First-principles data

Within DFT-PBEsol, Sc2BiSbS4 [C2] (remark: doubtful: the cell and its end members may not have kept one structure) is found to have a mixing energy relative to ScBiS₂ and ScSbS₂ in the C2/c structure of -0.498 meV per atom.